Simulation summary

When the step in which adsorbed CH₃NC(CH₃)NCH and adsorbed O react to give adsorbed CH₃NC(CH₃)NC and adsorbed OH on Ni(111) is calculated with r2SCAN+rVV10//rev-vdW-DF2 (remark: not checked against measurements), the reaction energy with each species adsorbed separately is -0.19 eV.
When the IrH₂F + F channel of gas-phase IrH₂F₂ dissociation is calculated with PBE0-D3(BJ)//ωB97X-D3(BJ) (remark: not checked against measurements), the ΔE_diss(0 K) is 4.14 eV.
When Be in place of Zn at the 180° domain wall on (21-30) in wurtzite ZnO (an IDB* with a kink every 2½ cells, whose step moves those kinks, charge 0, one defect per 89 Å² of wall) is calculated with LDA on r2SCAN+rVV10 geometries (remark: not checked against measurements), the E_a for the wall step through the defect, easier direction is 0.730 eV, the activation energy for the domain wall to step through the defect (harder direction) is 0.732 eV, the highest overall energy barrier for domain-wall motion past the defect in the easier direction is 0.730 eV, the overall DW propagation barrier across the defect site (harder direction) is 0.749 eV and the E_b of the pristine domain wall (same wall area) is 0.524 eV.
When NbBe₁₂ [I4/mmm] (r2SCAN-relaxed structure) is calculated with HSE06, the ⟨v_F⟩ is 8.21 ×10⁵ m/s.
We ran HSE06 (partly with r2SCAN force constants) + T-matrix and Boltzmann transport on interstitial Al in bixbyite In2O3 [Ia-3] (charge +3, no free-carrier scattering, 1e20 defects/cm³) (remark: the same calculation in r2SCAN missed its lab check on dopants that give free carriers; the defect's scattering is probably a little low) and found that its average rate of phonon scattering by defects at 0.5 THz from bond-stiffness changes alone is 0.25 ns⁻¹, its average rate of phonon scattering by defects at 1 THz from bond-stiffness changes alone is 5.6 ns⁻¹, its average rate of phonon scattering by defects at 1.5 THz from bond-stiffness changes alone is 49 ns⁻¹, its average rate of phonon scattering by defects at 2 THz from bond-stiffness changes alone is 110 ns⁻¹, its average rate of phonon scattering by defects at 3 THz from bond-stiffness changes alone is 150 ns⁻¹ and its average rate of phonon scattering by defects at 4 THz from bond-stiffness changes alone is 150 ns⁻¹.
When gaseous GeCl3(StBu)⁺ (doublet, cation of: (tert-butanethiolato)trichlorogermane) is calculated with ωB97X-D3(BJ), the Ge(center)–Cl(ligand) distance is 2.084 angstrom, the R_Ge–S is 2.312 angstrom, the smallest chlorine–germanium–chlorine angle is 113 °, the largest ∠Cl–Ge–Cl is 114 °, the Cl-Ge-S bond angle (min.) is 101 ° and the largest ∠Cl–Ge–S is 109 °.
We ran r2SCAN on a N antisite on the Si site in β-Si₃N₄ (spin state with total moment 1 μB for defect charge 0 and 0 μB for defect charge -1, metastable form of the defect at charge 0) (remark: such barriers missed their lab check, and real ones can be far lower) and found that its Marcus hole-capture barrier, q = -1 is 0.05 eV.
We ran harmonic transition-state theory on RPBE//rev-vdW-DF2 on the reaction Si2H6* → SiH3SiH2* + H* on Ru/Si-terminated CsCl-type RuSi(110) (remark: a bond is so stretched that an adsorbate may be little more than its pieces; it probably has a faster way to split) and found that its log10 of the site-normalized backward rate constant in s⁻¹ at unit coverages, 300 °C is 10.2.
When an O atom (bonded to 4 Zn at 1.90 to 2.06 Å) in amorphous oxide of Ga and Zn in the atomic ratio 1:5 (defect-free, melt-quenched sample 1) is calculated with r2SCAN (remark: such values missed their lab check; a learned potential made the glass; the sign means little, as η is near 1), the ¹⁷O NMR quadrupolar coupling parameter C_Q is 0.49 MHz and the EFG tensor asymmetry is 0.95.
We ran CCSD(T)//ωB97X-D3(BJ) on the gas-phase dissociative ionization e⁻ + InMe2(OSiH3) → InMe2⁺ + SiH3O + 2 e⁻ (remark: not checked against measurements) and found that its thermochemical onset at 0 K is 10.27 eV.
We ran B2GP-PLYP-D3(BJ)//ωB97X-D3(BJ) on the gas-phase dissociation La(iPrCp)3 → La(iPrCp)2 + iPrCp (remark: not checked against measurements) and found that its ΔE_diss(0 K) is 4.57 eV.
When an N atom (in C4H12N2Sn; bonded to 2 C and Sn; N-C 1.45 Å, N-Sn 2.02 Å) of reacted Sn(NMe2)4 (split into C4H12Cl2N2Sn (with Cl2 from the slab, with no bond to the surface) and 2 × C2H6N (on Si)) on Cl–Si(100)(2×1) with one Si–Cl bond per dimer atom (coverage = 0.85/nm2) is calculated with r2SCAN+rVV10 (remark: other products may be lower), the height z (z = 0 at the top heavy atom of the adsorbate-free surface) is 2.7 angstrom.
When 3C-SiC (F-43m) with Ga on 3.7% of the C sites (1.8×10²¹ cm⁻³) (periodic array of neutral dopants, at the undoped r2SCAN lattice, no spin-orbit coupling) is calculated with TASK on r2SCAN geometries (remark: not checked against measurements; one dopant per cell can't show mixed charge states), the free-carrier-to-dopant ratio n_free/N_dop (carriers in host bands) is 0.00.
When Ce-doped polar orthorhombic ZrO₂ (Pca2₁) with Ce on 6.25% of cation sites (coherently strained (001) film, +1% biaxial, disorder represented by one Zr₃₀Ce₂O₆₄ quasirandom cell, single ferroelectric domain, 1-axis long, 3-axis parallel to the fluorite-referenced polarization) is calculated with LDA (remark: not checked against measurements), the elastic constant C11 is 351 GPa, the elastic constant C22 is 379 GPa, the elastic constant C33 is 350 GPa, the elastic constant C23 is 127 GPa, the elastic constant C13 is 116 GPa and the elastic constant C12 is 139 GPa.
When hydrogen transfer to the surface (SiH₃Cl* → SiH₂Cl* + H*) on Si-terminated C54-TiSi₂(111) with an initial Cl adatom density of 10.3 nm⁻² (slab cell with a surface area of 1.36 nm²) is calculated with optB88-vdW//rev-vdW-DF2 (remark: the same calculation in rev-vdW-DF2 missed its lab check on clean surfaces' barriers; the layer has a lower arrangement that the search missed; the surface itself rearranges; counts from the reactant's rearranged layer; the top may be too high, as its layer is in a higher form than the reactant's; may include a further rebuilding of the surface), the transition-state energy referenced to the vapour-phase reactant is 0.97 eV.
We ran r2SCAN+rVV10//rev-vdW-DF2 on Zn(C2H5)(dmap) adsorbed on Cu(111) (dmap: 1-dimethylamino-2-propoxide) (remark: the same calculation in rev-vdW-DF2 missed its lab check) and found that its E_ads (negative if bound) is -1.98 eV and its energy of formation from Zn(s), CH₄(g), H₂O(g), NH₃(g) and H₂(g) is 5.23 eV.
When N₂O* → NO* + N* on ethylbenzene-precovered Ru(0001) (1.3 molecules/nm²) (1.59 nm² cell, PhEt: ethylbenzene) is calculated with r2SCAN+rVV10//rev-vdW-DF2 (remark: not checked against measurements), the reaction energy with each species adsorbed separately is -2.23 eV.
We ran harmonic transition-state theory on RPBE//rev-vdW-DF2 on the dissociation of adsorbed CH₃C(CH₂)OH into adsorbed CH₃C(CH)OH and H on the Co/Si-terminated CoSi₂(110) surface and found that its log10(k_1/s⁻¹), forward step, T = 200 °C is 7.2, its log10(k_1/s⁻¹), forward step, T = 300 °C is 8.5, its log10(k_1/s⁻¹), forward step, T = 400 °C is 9.4, its log10 of the site-normalized backward rate constant in s⁻¹ at unit coverages, 300 °C is 7.1 and its log10 of the reactive sticking coefficient at 300 °C is -7.5.
When a P dopant on a Si site next to a B dopant on a Si site in α-quartz SiO₂ (charge 0, atom: O with 1 P at 1.46 Å, 1.5 Å from the defect) is calculated with r2SCAN, the ground-state Bader charge of O is -1.47 e and the shift in the QTAIM atomic charge of O from its value in the defect-free crystal is 0.15 e.
We ran CCSD(T)//ωB97X-D3(BJ) on the gas-phase dissociative electron attachment e⁻ + HfCpF → HfF + Cp⁻ (remark: not checked against measurements) and found that its thermochemical onset at 0 K is 2.41 eV.
When the reaction Zr(NMe2)4 → ZrC8H24N4(H)* (in which the surface's O-H bond parts, with what it took from the surface in brackets; Zr(NMe2)4 = tetrakis(dimethylamido)zirconium) on a-HfO₂ with a surface OH coverage of 6.7 per nm² (in-plane cell area 1.19 nm²) is calculated with HSE06-D3(BJ)//r2SCAN+rVV10 (remark: not checked against measurements; one patch of a glass that a learned potential made), the reaction energy from the separated reactants to the adsorbed products is -3.02 eV.
When Ir(C2H4)2Cp adsorbed on Ir(111) is calculated with rev-vdW-DF2, the adsorption-induced change in zero-point energy is -0.02 eV, the net charge of the adsorbed species by Bader analysis is 0.41 e, the ΔΦ (after minus before adsorption) at one adsorbate per 1.61 nm² is -1.64 eV and the maximum harmonic vibrational wavenumber of the adsorbate is 3159 cm⁻¹.
We ran transition-state theory on RPBE//r2SCAN+rVV10 on the reaction H* + H* → H2(g) (recombinative desorption) at neighbouring atoms of two dimers in one row (Ge-H and Ge-H) on H-covered Ge(001)-2×1, strained by −3.0% in its plane (2.41 nm² cell) (remark: r2SCAN+rVV10 missed its lab check on barriers) and found that its log10 of the rate constant in s⁻¹ at 300 °C is 3.1, its log10 of the rate constant in s⁻¹ at 400 °C is 4.8 and its log10 of the rate constant in s⁻¹ at 500 °C is 6.1.
When the aqueous cleavage of the Ga-P bond of Ga(OH)2(H2O)-PH2 (a cluster model of GaP) by HCl (3 further explicit waters, etchant at 1 mol/L, its parts already together, a path on which the metal first binds the new group) is calculated with ωB97M-V/SMD//B3LYP-D4 (remark: this method missed its lab check; includes the metal's uptake of water; the metal may hold too few waters), the relative electronic energy of the pre-reactive complex (separated reactants set to zero) is -90.7 kJ mol⁻¹, the electronic energy of intermediate I1 (bond retained, non-aqua ligand newly attached to the metal) measured from the separated-reactant limit is -114.0 kJ mol⁻¹, the electronic energy of the second saddle point (3 H transferred) relative to the separated-reactant asymptote is -35.5 kJ mol⁻¹, the electronic energy, with respect to the isolated reactants, of the second intermediate with the bond unbroken and a new group other than H2O bound to the metal centre is -90.7 kJ mol⁻¹, the electronic energy of TS3 (Ga-P bond cleavage) relative to the separated reactants is -92.0 kJ mol⁻¹ and the electronic energy ΔE of the product complex referenced to the free reactants is -90.7 kJ mol⁻¹.